Computed values

* AlGa2Ru3, thin film exposing the (010) face, ~13 Å thick ({110} of the parent cubic lattice), outermost Ga replaced by In: BLYP WF 4.04 eV
* Au2SnBi, (001) film, about 8 Å thick ({10-10} on the underlying hexagonal axes), with Sb for the outermost Bi: LDA WF 4.97 eV